Simulation summary

r2SCAN+rVV10 gives Fe$_5$B$_2$ (30$\bar{1}$) (C2/c) a work function of 4.48 eV.
DFT-r2SCAN gives AuCd$_3$ (111) (Pm$\bar{3}$m) a work function of 4.27 eV.
r2SCAN+rVV10 predicts that Ni$_5$Cu$_2$Sb (001) (I4/mmm) (spin-unpolarized) has a work function of 4.65 eV.
DFT-r2SCAN gives L12 TiPd$_3$ (221) a work function of 4.47 eV.
DFT (LDA) gives Co$_2$Ga$_3$ (02$\bar{2}$1) (P$\bar{3}$m1) (spin-unpolarized) a work function of 4.72 eV.
DFT-PBEsol predicts that Hf$_3$GaO (130) (Cmcm) has a work function of 3.97 eV.
r2SCAN+rVV10 gives La$_4$BiTe$_7$ (111) (P$\bar{4}$m2) a work function of 3.91 eV.
DFT-r2SCAN gives Rh$_2$FeAl (111) (Fm$\bar{3}$m) a work function of 4.08 eV.
DFT-r2SCAN gives Li$_2$SrBi$_2$ (110) (P4/nmm) a work function of 3.90 eV.
DFT-r2SCAN gives Sr$_2$CuGeSi$_2$ (011) (Fmmm) a work function of 2.34 eV.
DFT-r2SCAN gives L21 Fe$_2$VSi (211) a work function of 4.12 eV.
r2SCAN+rVV10 predicts that AgTe$_2$ (210) (Pa$\bar{3}$) has a work function of 5.07 eV.